According to r2SCAN+rVV10//rev-vdW-DF2, the reaction Ru(Me-amd)2(CO)2* → Ru(Me-amd)(CO)2* + Me-amd* on Ru(0001) precovered with 13.2 Al per nm² (1.59 nm² cell, Me-amd: N,N'-dimethylacetamidinate) (remark: the same calculation in rev-vdW-DF2 missed its lab check on clean surfaces' barriers; the surface itself rearranges; the search may have missed a lower arrangement of the layer; DFT didn't follow the whole path) has an E_TS relative to the gas-phase reactant of -2.04 eV.
According to r2SCAN+rVV10//rev-vdW-DF2, the elementary step Ir(acac)3* → Ir(acac)2* + acac* on Ir(111) with 3.1 C2H5 nm⁻² preadsorbed (1.61 nm² cell, acac: acetylacetonate) (remark: the same calculation in rev-vdW-DF2 missed its lab check on clean surfaces' barriers; any barrier to entering the layer is left out; DFT didn't follow the whole path) has an E_TS relative to the gas-phase reactant of -0.56 eV.
At the optB88-vdW//rev-vdW-DF2 level, the reaction MoO2(acac)2* → MoO(acac)2* + O* on Mo(110) precovered with 9.1 NH per nm² (1.75 nm² cell, acac: acetylacetonate) (remark: the same calculation in rev-vdW-DF2 missed its lab check on clean surfaces' barriers; the layer has a lower arrangement that the search missed; the barrier may be too high, as the path starts above the reactants' lowest state; the layer rearranges into a higher form than its reference, and a lower one may exist; any barrier to entering the layer is left out) shows an E_TS relative to the gas-phase reactant of -2.41 eV.